HSE06 predicts that the neutral Sb vacancy (site 2 of 2) in a sheet of Sb2S3 (30-atom cell) has a workfunction of 5.7 eV.
optB88-vdW predicts that a two-dimensional crystal of Ge2SnF8 (C2/m) (1 layer) has a valence band maximum below the vacuum level of 7.4 eV.
HISS gives Zn3AuIr2 (P4/mmm) a near-Fermi-level density of states (DOS, window half-width ≈ 0.2 eV) of 0.188 states/eV per atom.
r²SCAN gives Ga2Au(111) surface (Fm-3m) (7.0 Å film) a workfunction of 4.3 eV.